Calculated properties

Cd5ZnS4TeSe in Pm
functional: HSE06 hybrid DFT
volume: 26.5 Å³ per atom

HfZrTi2Cu4Si8 in I4mm
functional: DFT (PBEsol)
volume: 14.2 Å³ per atom

Na9Ag3Sb4O16 in P2
functional: r2SCAN meta-GGA
volume: 12.8 Å³ per atom

AuPd2InSn2 in P-3m1
functional: r2SCAN meta-GGA
volume: 20.2 Å³ per atom

EuMg2Si2 in Fmmm
functional: r2SCAN meta-GGA
volume: 21.4 Å³ per atom

VAs4 in C2/c
functional: r2SCAN meta-GGA
volume: 19.3 Å³ per atom

Rb2TeSeS4 in P1
functional: DFT (PBEsol)
volume: 30.4 Å³ per atom

Sc5ZrP6 in C2/m
functional: DFT (PBEsol)
volume: 18.0 Å³ per atom